Computed values

an N dangling bond (backed by two Ga and one Al) with O in place of the N near the interface of Al2O3 on Al0.25Ga0.75N(0001) (d = 1.3 Å into Al0.25Ga0.75N, interface 2: N-polar Al0.25Ga0.75N(000-1)/Al2O3) was studied in HSE06 (remark: one site in one model; shallow levels aren't counted), where its stable charge state q for EF anywhere in the Al0.25Ga0.75N band gap equals 0.00 e.